First-principles data

Crystal	Space group	Functional	Formation energy [eV atom⁻¹]
VMo	Fd-3m, cubic	r²SCAN+D3(BJ)-ATM	-0.10